4H-Ge [P6_3/mmc, #194], substitutional Si (site 2 of 2), 1 out of 32 / DFT-LDA / theoretical gap between filled and empty levels: 0.000 eV
Hf2N2ClBr [R3m, #160] / PET-OMat-S+D3(BJ) (machine-learned potential) / lowest optical phonon at the zone centre (negative if imaginary): 87.00 cm⁻¹
Sn2GeSiO8 [Cmm2, #35], (100)-oriented surface, 9.6-Å-thick slab / DFT (PBEsol) / electron affinity: 6.13 eV
TaRbCs2O8 [I-42m, #121] / DFT-LDA / elastic Debye temperature: 201.5 K
W2CO [P3m1], (11-20) surface, 4.4 Å film / DFT (PBEsol) / surface energy: 1.71 J/m2
BiSbSe3 [Pnma], (100) surface, 17.4 Å film / r2SCAN meta-GGA (remark: doubtful: it includes the strain energy of another functional's geometry) / surface energy: 0.09 J/m2
ZnAgPt2 [P4/mmm, #123], (110)-oriented surface, 4.0-Å-thick slab / DFT (PBE) / work function: 5.04 eV
Sn2CGe [R3m, #160], (11-20)-oriented surface, 5.8-Å-thick slab / MACE-MPA-0 (machine-learned potential) / surface energy: 0.32 J/m2